reaction of Rh(CH3CH(CH2)CH3)(CO)2* with H* to form Rh(CO)2* and CH3CH(CH3)CH3* on Al/Rh-terminated RhAl(110) | optB88-vdW//rev-vdW-DF2 (remark: this method puts whole depositions too far uphill) | surface reaction energy ΔE, each adsorbate in its own cell: -0.69 eV
a-Ta2O5 with an OH site density of 4.7 sites/nm², MoO2Cl2 adsorbed on a full inhibitor layer of butanethiol (bound by BuSH + OH* → C4H9S* + H2O; 3.1 per nm²), less one molecule per cell,, in-plane cell area 1.27 nm² | r²SCAN+rVV10 (remark: not checked against measurements; one patch of a glass that a learned potential made; the slab has a lower form) | adsorption energy for molecular (undissociated) adsorption, negative if favourable: -0.98 eV
single O-for-Al substitution in the terminating Al plane of NiAl(100), O moves off-site on relaxation | rev-vdW-DF2 (remark: metastable, as the impurity lies over 1 eV lower away from the site) | height of the oxygen atom over the uppermost atoms of the pristine surface: 0.11 Å | O displacement from the ideal lattice site: 1.35 Å | distance from the oxygen atom to its nearest aluminum neighbor: 1.74 Å | distance from the oxygen atom to its nearest nickel neighbor: 2.05 Å | AIM atomic charge q_O: -1.29 e | maximum host-atom displacement: 0.25 Å
Y-substituted polar orthorhombic ZrO2 with Y on 6.25% of cation sites and 1.56% of the O sites vacant to compensate it, (111)-oriented film at -3% epitaxial strain, biaxial, one Zr30Y2O63 special quasirandom structure, uniform switching in which polar layers become spacers and vice versa | GGA-PBEsol (remark: not checked against measurements) | ferroelectric switching energy barrier: 27.6 meV per formula unit | reaction energy of polarization switching, E_final − E_initial, without dopant rearrangement: 21.4 meV per formula unit | ferroelectric polarization Ps along c, half of the total reversal 2P_s: 53.1 μC/cm²
first transition state in the aqueous cleavage of the Si-C bond of Si(OH)3-CH2SiH3 (a cluster model of SiC or SiCO) by OH⁻ with N(CH3)4⁺, 3 further explicit waters, etchant at 1 mol/L, its parts already together, associative path; at this point: Si-O forms | ωB97M-V/SMD//B3LYP-D4 | Si(central)–C(leaving) Wiberg index: 0.75 | IAO charge on the central Si atom: 1.78 e | leaving-carbon IAO charge: -1.12 e | Si-O Wiberg bond order (forming bond): 0.22
CF3 adsorbed on bare TiN(100), coverage 0.86 per nm², intact | r²SCAN+rVV10 (remark: this method missed its lab check) | adsorbate binding energy Eb (more negative = stronger binding): -2.72 eV
NaCl-type AlN with Cr substituting 33.3% of the cations, fully relaxed Al32Cr16N48 supercell, one special quasi-random structure | r²SCAN+rVV10 (remark: an electronic state is unsure) | effective coordination of Al atoms: 6.0 | mean bond length around Al: 2.032 Å | effective coordination of Cr atoms: 6.0 | mean bond length around Cr: 2.063 Å | effective coordination of N atoms: 6.0 | mean bond length around N: 2.041 Å
amorphous InGaZnO4 (cooled at 270 K/ps), O vacancy (charge +1; the missing O was bonded to 1 In, 1 Ga and 2 Zn; nearest metals Ga at 1.8 Å, Zn at 2.1 Å, In at 2.3 Å, Zn at 2.7 Å and Ga at 3.5 Å) | HSE06 (remark: not checked against measurements; a learned potential made the glass; it may ionize in a larger cell) | energy of charge state q minus the mean energy of states q−1 and q+1 (q is never stable when positive): 0.78 eV
monoclinic (P21/c) Hf0.5Zr0.5O2 with Y on 6.25% of the cation sites and Ta on 6.25% of the cation sites, stress-free, one quasi-random Hf14Zr14Y2Ta2O64 cell | GGA-PBEsol (remark: not checked against measurements) | smallest pseudocubic lattice constant: 5.122 Å | bpc (apc ≤ bpc ≤ cpc): 5.200 Å | maximum pseudocubic lattice parameter: 5.289 Å
amorphous In-Ga-Zn oxide (In:Ga:Zn = 1:1:4), hydroxyl's O at interstitial H (charge -1; with two electrons trapped on metals) | LAK ΔSCF on r²SCAN geometries (remark: a learned potential made the glass; most sites may ionize in a larger cell; some sites aren't minima in HSE06; some sites include a lasting rearrangement of the glass; most sites are probably less stable than at charge +1) | 1-sigma scatter of the oxygen 1s core-electron binding energy shift (ΔCEBE) across 16 sites: 0.59 eV
aqueous half-reaction [SnF4(OH)2]²⁻ + 2 H⁺ + 2 e⁻ ⇌ [SnF4]²⁻ + 2 H2O | PBE0-D3(BJ)/SMD//B3LYP-D4 with 12 explicit outer waters (remark: the method's mean absolute error on like measurements is 0.19 V) | standard reduction potential vs. SHE: 0.13 V
gaseous Fe(dmbd), name: (2,3-dimethylbutadiene)iron | PBE0-D3(BJ)//ωB97X-D3(BJ) (remark: not checked against measurements) | ionization energy without geometry relaxation: 6.49 eV | first adiabatic ionization energy: 6.15 eV | EA_v: 0.38 eV
HF2⁻-induced Ge–Ge cleavage of Ge(GeH3)2F-GeH3 in water (cluster model for Ge), 3 additional explicit water molecules, 1 M etchant, associative mechanism | ωB97M-V/SMD//B3LYP-D4 (remark: this method missed its lab check; in ωB97M-V/SMD it lies below a neighboring minimum, so is no barrier from that side) | Gibbs energy of the second transition state relative to the separated reactants (Ge-F forms, Ge-Ge breaks and H transfer, 25 °C): 123.0 kJ/mol | ΔG‡ for H transfer via TS3 measured from the separated reactants at 25 °C: 121.4 kJ/mol
zinc-blende indium(III) phosphide, sulfur incorporated on the phosphorus sublattice, charge +1, atom: P with 4 In at 2.54 to 2.58 Å, 4.2 Å from the defect | HSE06 ΔSCF on r²SCAN geometries (remark: such values missed their lab check, which had only other elements; one k-point can split like atoms by about 0.3 eV) | P 2p core-level shift relative to the perfect crystal: 0.29 eV
otherwise hydrogen-covered silicon (110) surface, reaction I* + H* → HI(g) (recombinative desorption) at two top atoms that surface each other across a trough (Si-I and Si-H), in-plane supercell area 1.25 nm² | r²SCAN+rVV10 | ΔE_ZPE of the reaction, with the products at infinite separation: -0.10 eV
ZrO2, polar orthorhombic phase (Pca21), (001)-oriented film under -2% epitaxial (biaxial) strain, coherent switching in which polar and spacer layers interchange | LDA (remark: not checked against measurements) | ferroelectric switching energy barrier: 38.8 meV per formula unit | ferroelectric polarization Ps along c, half of the total reversal 2P_s: 62.0 μC/cm²
fluorite CoSi2 Σ11 (113)[1-10] symmetric tilt boundary with Mn replacing Si, number of solute atoms per unit GB area = 1.07 nm⁻² | PBEsol + Landauer transport (remark: the same calculation in r2SCAN missed its lab check on pure metals' clean boundaries; what a magnetic solute adds depends strongly on the functional; may not be converged) | solute-induced increase in specific grain boundary resistance: -0.3 fΩ m² | RA: 1.57 fΩ m² | 1 − T̄ (T̄ = mean electron transmission probability): 56.0 % | areal Landauer conductance: 0.3570 ×10¹⁵ S/m²
the aqueous cleavage of the Si-O bond of SiF3-OSi(OH)3 (a cluster model of SiO2) by water (helped by H2PO4⁻), 3 further explicit waters, etchant at 1 mol/L, associative path | PBE0-D3(BJ)/SMD//B3LYP-D4 (remark: this method missed its lab check; a lower path may exist) | Gibbs free energy of activation ΔG‡ at 25 °C for the greatest climb from the reactants or any previously reached minimum: 49.0 kJ/mol | per-bond log10 TST rate (rate in s⁻¹) for 1 M etchant at T = 25 °C: 4.2
initially bare β-Si3N4(10-10), after adsorbing 4.5 Cl per nm², reaction Cl(g) → Cl(surface), 1.32 nm² cell | rev-vdW-DF2//r²SCAN+rVV10 (remark: not checked against measurements; a rebuilt layer, which a real surface needn't reach) | average reaction energy from zero to this coverage: -3.90 eV
a-InGaZnO (In:Ga:Zn = 4:1:1), In atom (bonded to 6 O at 2.07 to 2.39 Å), sample 1, generated by quenching, no defect introduced | LAK on r²SCAN geometries (remark: such values missed their lab check, which had only other elements; a learned potential made the glass; the sign means little, as η is near 1) | ¹¹⁵In C_Q: 183 MHz
the gas-phase reaction SnH2I2 → SnH2I + I | ωB97M-V//PBE0-D3(BJ) | BDE at 298 K: 247.0 kJ/mol | ΔGr at 298 K and 1 bar: 206 kJ/mol | ΔGr at 500 K and 1 bar: 178 kJ/mol | ΔGr at 700 K and 1 bar: 149 kJ/mol
Co(CH2CHCH)(a) → Co(a) + CH2CHCH(a) on the CoAl(110) surface terminated by both Al and Co | harmonic transition-state theory on RPBE//rev-vdW-DF2 (remark: may include the slab's own magnetism; the program warned about an electronic state) | log10 of the reverse rate constant in s⁻¹ at 300 °C, per site at unit coverages: 8.7
bare W(110), tetrakis(dimethylamido)hafnium adsorbed on a full inhibitor layer of butanoic acid (bound by nPrCOOH → C4H7O* + O* + ½ H2; 4.0 per nm²), less one molecule per cell,, 1.48 nm² cell | r²SCAN+rVV10 (remark: not checked against measurements) | adsorption energy for molecular (undissociated) adsorption, negative if favourable: -1.24 eV
gaseous SiH2FCl, name: chlorofluorosilane | binary-encounter-Bethe (BEB) theory on Hartree-Fock orbitals with an ωB97M-V threshold (remark: not checked against measurements) | Maxwellian-averaged ionization rate coefficient at an electron temperature of 2 eV: 7.1e-17 m³/s | Maxwellian-averaged ionization rate coefficient at an electron temperature of 3 eV: 8.2e-16 m³/s | Maxwellian-averaged ionization rate coefficient at an electron temperature of 5 eV: 6.9e-15 m³/s | Maxwellian-averaged ionization rate coefficient at an electron temperature of 10 eV: 4.3e-14 m³/s